Computed values

r2SCAN predicts that the F-vacancy pair (Fᵢ–V_Si) in silicon-I (charge -1, Cs symmetry, local vibrational mode: the only one, mainly a stretch of Si-F) (remark: the ground state's spin is unsure) has a harmonic vibrational frequency of 783 cm-1, a harmonic frequency calculated in the 64-atom host supercell with one k-point of 782 cm-1 and a harmonic wavenumber for ²⁸Si → ³⁰Si substitution at a site 1.62 Å from the F atom of the defect of 772 cm-1.
rev-vdW-DF2 predicts that the band of the bend of OH bonded to Si (the highest in wavenumber of 3 such; one mode per cell) at the reacting site after the step O-H* + SiMe3Cl → O-SiMe3* + HCl on amorphous SiO₂ surface with 4.1 OH groups per nm² (1.5 nm² cell) (remark: such values missed their lab check in r2SCAN+rVV10; one small patch, and a learned potential made the glass; the product may have lower forms) has a harmonic frequency of 1150 cm-1.
r2SCAN predicts that Mg on Si's site next to interstitial H in beta-Si3N4 (P63/m) (charge 0, Cs symmetry, local vibrational mode: the 2nd highest of 3 found about its light atoms, a bend or wag of H across its bond to N) (remark: may lie within the host's longitudinal optical band) has a harmonic vibrational frequency of 1152 cm-1 and a harmonic vibrational frequency with one ¹⁴N atom 1.03 Å from the defect's H replaced by ¹⁵N of 1146 cm-1.
rev-vdW-DF2 gives the band of the Hf-O stretch of O bonded to C and Hf (mixed with the antisymmetric Hf-O stretch of O bonded to C and two Hf; one mode per cell) at the reacting site after the step O-H* + Hf(OMe)4 → O-Hf(OMe)3* + MeOH on hydroxylated monoclinic HfO₂(-111) slab carrying 2.3 bridging and 2.3 terminal OH groups per square nanometer (1.3 nm² cell) (remark: such values missed their lab check in r2SCAN+rVV10; the product may have lower forms) a harmonic frequency of 471 cm-1.